crystal	symmetry	case	functional	remark	result
Ru2FeSn	Fm-3m	neutral Ru vacancy, 32-atom cell, from the pure elements	MACE-MPA-0 (machine-learned potential)	-	formation enthalpy 0.58 eV
NaCl-type ScAs	-	neutral vacancy on the Sc sublattice, supercell of 32 atoms	DFT (PBEsol)	-	average outward breathing displacement of the defect's nearest neighbours -0.021 Å; largest displacement of a host atom 0.026 Å
NbVN2	P-6m2	(11-20) surface, 7.2 Å film	DFT (PBE)	-	mean NN distance 2.032 Å; slab thickness between the outermost nuclei 5.730 Å; shortest interatomic distance 1.911 Å
karelianite (V2O3)	-	(0001) facet, film 4.7 angstroms in thickness	DFT (PBEsol)	-	surface energy 1.88 J m-2
rhombohedral In2SeS	R3m	2D sheet, N = 2 layers	r²SCAN+D3(BJ)	-	directional harmonic mean hole mass ⟨1/m_h*⟩⁻¹ 4.977 m0
Sc3AlGa4O12	R3	-	SevenNet-l3i5 (machine-learned potential)	-	bulk modulus K 188 GPa
WSTe	-	Sb incorporated on the Te sublattice in a sheet, 14.3% Sb doping	hybrid DFT (HSE06)	doubtful	work function 5.99 eV
cubic NbW	Pm-3m	-	WC	-	near-Fermi-level density of states (DOS, window half-width ≈ 0.4 eV) 0.680 states/eV per atom